First-principles data

crystal; space group; system; method; remark; substitution energy [eV]
Hf2Ti6C5; Cm; V substituting for Hf (4-fold site), 1 in 4; DFT-r2SCAN; -; 0.4
Ti2AlN MAX phase; -; As substitutional on Al (As_Al), sublattice concentration 1/8; DFT-HSE06; -; -0.1
Co3Si; P63/mmc; In substituting for Co, 1 in 18; DFT-r2SCAN; -; 2.1
ditantalum silicide (Ta2Si); I4/mcm; Mg substitutional on Ta (Mg_Ta), sublattice concentration 1/16; DFT-PBEsol; -; 1.5
CaAg2Se2; P-3m1; In substituting for Ca, 1 in 6; DFT-r2SCAN; -; 3.9
GeAs2Te4; R-3m; S substitutional on Ge (S_Ge), sublattice concentration 1/4; r2SCAN+rVV10; -; 1.0
Sc3ZrCo8; R3m; Cd substituting for Sc (next to 12 Co, 1 Sc and 3 Zr), 1 in 9; r2SCAN+rVV10; doubtful: it includes the strain energy of another functional's geometry; -3.7
Ti8N4O; P-4m2; Cl substitutional on N (Cl_N) (site 2 of 3), sublattice concentration 1/8; rMS-RPBEl; doubtful: it includes the strain energy of another functional's geometry; 4.3
PdHgRh2O6; Cmmm; S substitutional on O (S_O) (2-fold site), sublattice concentration 1/18; DFT-r2SCAN; doubtful; 1.4
LN-type zinc metatitanate; -; Pb substitutional on Zn (Pb_Zn), sublattice concentration 1/8; vdW-DF-cx; doubtful: it includes the strain energy of another functional's geometry; 1.6
protactinium diphosphide (PaP2); P4/nmm; W substitutional on Pa (W_Pa), sublattice concentration 1/8; DFT-r2SCAN; -; 4.1
cubic BaZrO3; Pm-3m; Na substituting for Ba, 1 in 8; PET-MAD-S 1.6+D3(BJ) (machine-learned potential); -; 4.1
CaCuO2; P4/mmm; F substitutional on O (F_O), sublattice concentration 1/16; DFT (LDA); doubtful: it includes the strain energy of another functional's geometry; -1.2
L12 Ni3Ge; Pm-3m; Ga substitutional on Ge (Ga_Ge), sublattice concentration 1/8; SevenNet-l3i5 (machine-learned potential); -; -0.1
LaPS; Pnma; Si substitutional on P (Si_P), sublattice concentration 1/8; DFT-r2SCAN; -; 1.2
TaW6Al; P4/mmm; Si substitutional on Al (Si_Al), sublattice concentration 1/4; DFT-HSE06; doubtful: it includes the strain energy of another functional's geometry; 0.1
PdSi3P4; I-42m; Ge substitutional on Si (Ge_Si) (site 2 of 2), sublattice concentration 1/12; DFT-PBEsol; -; 0.3
Hf3Ti2C5; C2/m; Ta substitutional on Ti (Ta_Ti), sublattice concentration 1/6; r2SCAN+SOC; doubtful: it includes the strain energy of another functional's geometry; -0.1
Hf3Ge2; P4/mbm; Ru substitutional on Ge (Ru_Ge), sublattice concentration 1/12; r2SCAN+SOC; doubtful: it includes the strain energy of another functional's geometry; 1.5
Zr3AlC2 MAX phase; -; Mg substitutional on Zr (Mg_Zr) (6-fold site), sublattice concentration 1/24; PET-OMAD-S (machine-learned potential); -; 3.5
L12 AuCu3; Pm-3m; Mg substitutional on Cu (Mg_Cu), sublattice concentration 1/24; DFT-PBEsol; -; -0.6
D022 TiAl3; I4/mmm; Pt substituting for Al (site 2 of 2), 1 in 27; rev-vdW-DF2; doubtful: it includes the strain energy of another functional's geometry; -0.8
HgZnS2; P-4m2; Ga substitutional on Hg (Ga_Hg), sublattice concentration 1/8; DFT-r2SCAN; -; -0.3
Ir2Ga; P2/m; Co substituting for Ir (next to 6 Ga and 7 Ir), 1 in 16; DFT-HSE06; -; 1.0
HfNbCr4; F-43m; vanadium substitutional on Cr, sublattice concentration 1/16; r2SCAN+rVV10; -; -0.4
TiRuSi; Pnma; Ge substituting for Si, 1 in 8; DFT-HSE06; -; 0.7
Mg2Mo3O8; P63mc; Ga substituting for Mo, 1 in 6; DFT-PBEsol; doubtful: a label or description may not fit the structure that was computed; 1.3
Ag2CdGeS4; Pmn21; Bi substituting for Ge, 1 in 4; PET-OMat-S (machine-learned potential); -; 1.3
ZrV2Ga4; I4/mmm; Sc substitutional on Zr (Sc_Zr), sublattice concentration 1/4; DFT-PBEsol; -; 0.0
Sr2Zn4GeSi3; P-4m2; In substitutional on Si (In_Si) (4-fold site), sublattice concentration 1/12; DFT-HSE06; -; -0.1
HfZr4TiN6; Pm; B substitutional on N (B_N) (next to 2 Ti and 4 Zr), sublattice concentration 1/12; MACE-MPA-0 (machine-learned potential); -; 1.6
ZrTi2N3; P-3m1; P substitutional on N (P_N) (site 4 of 4), sublattice concentration 1/24; DFT-r2SCAN; -; 4.3